DFT results

Ta₄Tc (I4/m) was studied in DFT (r2SCAN), where its magnetic moment equals 0.0 μ_B/atom.